Simulation summary

Formula & Case & Theory & Remark & Calculated mean position of the second-lowest minority-spin-channel impurity band within the gap with respect to the valence-band top [eV] & Calculated bottom of the second-lowest minority-spin impurity band in the gap above the valence band edge [eV] & Calculated E$_{top}$ − E$_{VBM}$ of the second-lowest minority-spin impurity band in the gap [eV] & Fractional occupancy of the second-lowest impurity band in the band gap, minority spin [%] & Localization on As of the next-to-lowest minority-spin impurity band in the gap [%] & Weight of the second-lowest minority-spin in-gap impurity band on the atoms neighboring As [%] \\
\hline
HfS$_2$ (P-3m1) with As replacing 2.08% of the S atoms, i.e. 6.2×10²⁰ As atoms per cm³ & layered bulk, neutral dopants in a periodic supercell, undoped r2SCAN+rVV10 lattice parameters, without SOC & HSE06 on r2SCAN+rVV10 geometries & not checked against measurements; the valence band edge is ill-defined & 1.09 & 1.07 & 1.13 & 0.0 & 34 & 24 \\